amorphous SiO2 with 4.1 F per nm², etch step (*O)2SiF2 + CH3F(g) → (*O)SiF3 + *OCH3 (CH3F breaking the Si-O back bond; once the site has reacted with 1 HF), at the Si that starts bonded to F at 1.56, F at 1.57, O at 1.60 and O at 1.60 Å, whose 1.60 Å bond breaks, 1.45 nm² cell / HSE06-D3(BJ)//r²SCAN+rVV10 with a CCSD(T) cluster correction (remark: r2SCAN+rVV10 missed its lab check on barriers; one patch of a glass that a learned potential made; one site of one small amorphous model; the surface is metastable, as it has a lower form) / activation energy from the adsorbed state: 2.67 eV / transition-state energy relative to the separated reactants: 2.38 eV / reverse barrier: 2.82 eV / overall energy barrier (largest rise from any state to a later one): 2.67 eV
β-Si3N4(0001) with 6.0 NH2 and 6.0 NH per nm², reaction N-ZrCl2(NH2)* + NH3 → N-ZrCl(NH2)2* + HCl (co-reactant's ligand exchange; following N-H* + ZrCl4 → N-ZrCl3* + HCl and then N-ZrCl3* + NH3 → N-ZrCl2(NH2)* + HCl; the grafted Zr is bonded to one N and three NH2 of the surface), 1.50 nm² cell / rev-vdW-DF2//r²SCAN+rVV10 (remark: r2SCAN+rVV10 missed its lab check on barriers) / activation energy from the adsorbed state: 0.97 eV / transition-state energy relative to the separated reactants: 0.51 eV / backward activation energy from the adsorbed product complex: 0.90 eV / overall barrier E_b (biggest climb from any state to a downstream state, up to and including desorption): 1.76 eV